Crystal & System & Method & Remark & Result \\
\hline
HfO2 in the polar orthorhombic phase (space group Pca2_1, No. 29) with uncompensated V_O on 1.56% of O sites & variable-cell relaxation to zero stress, Hf32O63 supercell & r²SCAN & not checked against measurements & mean static permittivity (at fixed strain) 21.7; mean optical permittivity 4.87; static permittivity along the long axis a (at fixed strain) 19.3; static permittivity along b (at fixed strain) 23.7; static permittivity along the polar axis c (at fixed strain) 22.0 \\
rutile-based superlattice of TiO2 and ZrO2 layered parallel to the (001) plane & 2 and 1 cation planes in turn, stress-free, space group Cmcm, the ideal rutile cell's axes a ≤ b, single domain at 0 K and fixed strain & LDA & the same calculation in r2SCAN+rVV10 missed its lab check; the rutile cell can't hold a distortion that may lower it; undoped rutile TiO2 comes out much too soft & mean static permittivity 184; static permittivity normal to the layers 101; static permittivity along a 225; static permittivity along b 225; static permittivity along c 101 \\